Computed values

According to PET-MAD-S 1.6 (machine-learned potential), TaW₂Ag [No. 225] has a lowest zone-centre optic mode frequency (negative when imaginary) of 88.77 cm⁻¹.
At the DFT-r2SCAN level, Y₃GaSe₂ [No. 15] shows a heat of formation of -1.67 eV/atom.
At the MACE-MPA-0 (machine-learned potential) level, SrLaRu₂Ge₂ [No. 99] shows a bulk modulus B_0 of 53 GPa.
According to WC, YCo3 [R-3m] (remark: doubtful: it includes the strain energy of another functional's geometry) has a heat of formation of -0.16 eV/atom.